[PBE] AuCuPb4Sn4 (C2): minimum distance from Sn to its nearest neighbors = 2.750 Å, d_max from Sn to its first coordination shell = 3.472 Å
[LDA] Ge3Si3N8 (C2): effective mass of electrons = 0.43 m_e